Calculated properties

According to HSE, the Zr-Sn compound Zr<sub>3</sub>Sn (Cmcm, orthorhombic) (on the lattice of Ti3Sn) (remark: without LO-TO splitting) has a top optical phonon of 280 cm-1.